Simulation summary

Within HSE06-D3(BJ)//r2SCAN+rVV10, the etch step (*Si)(*SiH)2SiH + I(g) → (*Si)(*SiH)2Si• + HI(g) (I• taking H) on Si(110) surface with each topmost Si atom bonded to one H atom (1.25 nm² supercell) (remark: its k-points omit Γ, so the gap may be too wide) is found to have a calculated initial thin-slab band gap including surface states of 2.51 eV, a slab HOMO energy vs. vacuum before the reaction step of -5.54 eV, a slab LUMO energy vs. vacuum before the reaction step of -3.03 eV, a calculated Eg (thin slab with surface states, after the step, any gaseous product desorbed) of 1.57 eV, a slab HOMO energy vs. vacuum after reaction, with any gas-phase product removed of -5.28 eV and a lowest unoccupied eigenvalue of the reacted slab, referenced to the vacuum level, with no gas-phase products present of -3.71 eV.

The etch step (*N)2(*NH)Hf(NH2) + HF(g) → (*N)2(*NH)HfF + NH3(g) (HF replacing NH2; Hf in place of the reacting Si atom; the site also has a dative bond to *NH) on (0001) face of beta-Si3N4 carrying 6.0 NH2 and 6.0 NH groups per square nanometer (1.50 nm² supercell) was studied in r2SCAN+rVV10 (remark: the saddle covers only a later part of the step; the saddle may be that of another motion), where its calculated transition-state bandgap of the thin slab with surface states equals 3.72 eV.